{"formula": "triclinic Tb4Ti3O12", "sg": "P-1, no. 2", "case": "(01-1) facet", "xc": "r2SCAN", "surface energy [J/m2]": 1.24}
{"formula": "orthorhombic K2GeTe4", "sg": "Pnma, no. 62", "case": "(101) facet", "xc": "r2SCAN", "surface energy [J/m2]": 0.16}
{"formula": "tetragonal Zr2Co2SnTe", "sg": "I-42d, no. 122", "case": "(101) facet, non-spin-polarized", "xc": "r2SCAN+rVV10", "surface energy [J/m2]": 2.09}
{"formula": "hexagonal Ba3Pd2S", "sg": "P63/mmc, no. 194", "case": "(10-10) facet", "xc": "r2SCAN", "surface energy [J/m2]": 0.48}
{"formula": "AgSb3", "sg": "R-3m", "case": "(10-14) surface", "xc": "r2SCAN+rVV10", "surface energy [J/m2]": 0.52}
{"formula": "orthorhombic Zn3P4S", "sg": "Pna21, no. 33", "case": "(010) facet", "xc": "r2SCAN", "surface energy [J/m2]": 0.40}
{"formula": "K2MnV2O7", "sg": "P-421m", "case": "(101) surface", "xc": "r2SCAN+rVV10", "surface energy [J/m2]": 0.55}
{"formula": "hexagonal Tl2SiF6", "sg": "P63mc, no. 186", "case": "(10-11) facet", "xc": "r2SCAN+rVV10", "surface energy [J/m2]": 0.30}